Calculated properties

At the r²SCAN level, an O atom (bonded to 4 In; 2.79 Å from the defect) at an O vacancy (charge 0; the missing O was bonded to 3 In; nearest metals In at 1.5 Å, In at 1.9 Å, In at 2.7 Å, In at 2.8 Å and Zn at 2.9 Å) in amorphous ternary oxide containing indium and zinc in a mole ratio of 5 to 1 (remark: not checked against measurements; a learned potential made the glass; with the core hole its sign may differ) shows an initial-state chemical shift of the O 1s binding energy from its mean in the defect-free film of 0.42 eV and an O 1s binding energy shift without final-state effects, relative to the same atom in the absence of the defect of -0.04 eV. At the r2SCAN molecular dynamics level, the recoil ejection of O from the surface of pristine Ru(0001) after an uptake of 5.3 O atoms nm⁻² (outermost O atom with 3 O-Ru bonds to the surface, 5.67 eV recoil along the outward surface normal, 0.76 nm² cell, 0 K, single trajectory) shows a net upward shift of the oxygen atom 6.82 fs into the trajectory of 0.53 Å, a net upward shift of the oxygen atom 15.82 fs into the trajectory of 1.06 Å, a net upward shift of the oxygen atom 29.09 fs into the trajectory of 1.58 Å, a net upward shift of the oxygen atom 43.62 fs into the trajectory of 2.01 Å and a net upward shift of the oxygen atom 64.62 fs into the trajectory of 2.51 Å. According to PBEsol, 5-atom Zn cluster on clean Ge(100), p(2×2) asymmetric-dimer reconstruction (not reacted with the substrate) (remark: the same calculation in r2SCAN+rVV10 missed its lab check) has a relative energy of the upright or heaped isomer with respect to the flat-lying isomer of 1.22 eV. According to HSE06 on r2SCAN geometries, an In atom (bonded to 5 O; to 6 O without the defect; 2.83 Å from the defect) at an O vacancy holding two H (charge +2; as one H on metal and a hydroxyl; the missing O was bonded to 2 In, 1 Ga and 1 Zn; nearest metals Zn at 1.8 Å, Ga at 1.9 Å, In at 2.8 Å, In at 2.8 Å and In at 3.2 Å) in non-crystalline In–Ga–Zn oxide with [In]:[Ga]:[Zn] = 3:2:1 (remark: such values missed their lab check, which had only other elements; a learned potential made the glass) has a ¹¹⁵In quadrupolar coupling constant C_Q of 312 MHz. At the ωB97X-D3(BJ) level, the transition state of the gas-phase ligand exchange MoCp2Cl2 + Si2H6 → MoHCp2Cl + SiH3SiH2Cl (singlet pathway) shows a distance between the Mo and Cl atoms of the bond being broken of 3.17 Å, a MBO of the breaking Mo–Cl bond of 0.34, a distance between the Si and H atoms of the bond being broken of 1.49 Å, a MBO of the breaking Si–H bond of 0.78, a Mo···H separation in the nascent bond of 2.39 Å and a Mayer bond index for the forming Mo-H bond of 0.16. According to r2SCAN on r2SCAN+rVV10 geometries, a free-standing (001) slab of monoclinic (P21/c) ZrO<sub>2</sub> with 6 cation layers ((2×1) slab cell, clean, 1 Al-for-Zr and 1 F-for-O substitutions per 54 Å² surface unit cell, dopants in the subsurface cation layer (second from the surface)) (remark: not checked against measurements) has an incorporation energy per Al (corundum-type α-Al2O3 and HF → monoclinic ZrO<sub>2</sub> and H<sub>2</sub>O) of -0.424 eV per Al and a Δ(E<sub>vac</sub>,near − E<sub>vac</sub>,far) on doping (faces near to and far from the dopants) of -0.04 eV. At the RPBE//r2SCAN+rVV10 level, the reaction P2(g) → P2* (adsorption of a growth species) on clean InAs(111)B-2×2 (1.92 nm² cell) (remark: not checked against measurements; a bond of the slab itself opens) shows an energy of adsorption (negative when energetically favourable) of 0.01 eV. According to PBEsol, the band of the antisymmetric Si-Cl stretch of Cl bonded to Si (one mode per cell) at the reacting site after the step SiH2Cl2(g) → SiHCl2* + H* (at the two atoms of one dimer (bare Ge and bare Ge)) on clean Si(001)-2×1 (2.4 nm² cell) (remark: not checked against measurements; the product may have lower forms) has an out-of-plane IR intensity per cell of 0.4 km/mol.